Calculated properties

Within harmonic transition-state theory on r²SCAN+rVV10//rev-vdW-DF2, the decomposition of surface-bound Rh(CH2CHCHCH2) to surface-bound Rh(CH2CHCHCH) and hydrogen adatom on Rh(100) (remark: the same calculation in rev-vdW-DF2 missed its lab check on barriers) is found to have a 200 °C forward rate constant, log10(k/s⁻¹) of 9.9, a 300 °C forward rate constant, log10(k/s⁻¹) of 10.4, a 400 °C forward rate constant, log10(k/s⁻¹) of 10.8 and a log10 of the backward rate constant in site⁻¹ s⁻¹ at 300 °C and unit coverages of 7.5. the elementary step Al(C2H5)F* → Al(C2H5)* + F* at the Al/Ru-terminated (110) surface of RuAl was studied in harmonic transition-state theory on rev-vdW-DF2 (remark: this method missed its lab check on barriers), where its 200 °C forward rate constant, log10(k/s⁻¹) equals 7.7, its 300 °C forward rate constant, log10(k/s⁻¹) equals 8.7, its 400 °C forward rate constant, log10(k/s⁻¹) equals 9.3 and its log10 of the backward rate constant in site⁻¹ s⁻¹ at 300 °C and unit coverages equals 12.9. Within harmonic transition-state theory on RPBE//rev-vdW-DF2, the reaction MoCp(CO)2(NO)* + O* → Mo(cyclo[CCHCHCHCH])(CO)2(NO)* + OH* on Mo(111) (remark: an adsorbate's ring lies on the surface, and has nearly left its metal; further bonds break past the saddle) is found to have a log10 of the forward rate constant in s⁻¹ at 200 °C, per site at unit coverages of 3.6, a log10 of the forward rate constant in s⁻¹ at 300 °C, per site at unit coverages of 5.2 and a log10 of the forward rate constant in s⁻¹ at 400 °C, per site at unit coverages of 6.4. Within harmonic transition-state theory on r²SCAN+rVV10//rev-vdW-DF2, the loss of one H atom from adsorbed H2O to the Ru(0001) surface, leaving OH* and H*, at a PF3 precoverage of 2.9 per nm² (periodic surface cell of 1.02 square nanometres) (remark: the same calculation in rev-vdW-DF2 missed its lab check on clean surfaces' barriers) is found to have a 200 °C forward rate constant, log10(k/s⁻¹) of 4.3, a 300 °C forward rate constant, log10(k/s⁻¹) of 5.7, a 400 °C forward rate constant, log10(k/s⁻¹) of 6.7 and a log10 of the backward rate constant in site⁻¹ s⁻¹ at 300 °C and unit coverages of 1.5.